Compound  Case  Theory  Result
aqueous-phase SiH(GeH3)(OH)-H  before any attack on the bond shown by the dash  ωB97M-V/SMD//B3LYP-D4  Wiberg bond index of the Si–H bond to the leaving group 0.93; intrinsic atomic orbital (IAO) charge on the Si center 0.92 e; net atomic charge of the leaving H from IAO population analysis -0.16 e; HOMO eigenvalue -9.682 eV; LUMO level (possibly a diffuse orbital) 0.951 eV
second transition state in the aqueous oxidation of the Si-H bond of Si-H on the dimer of a nine-atom cage cut from Si(100) and capped with H (a cluster model of silicon) by H2O2 with F⁻  3 further explicit waters, etchant at 1 mol/L, its parts already together, multistep oxidation; at this point: H-O forms, Si-H breaks, O-O breaks and H transfer  ωB97M-V/SMD//B3LYP-D4  Wiberg bond index of the Si–H bond to the leaving group 0.66; intrinsic atomic orbital (IAO) charge on the Si center 0.41 e; net atomic charge of the leaving H from IAO population analysis -0.09 e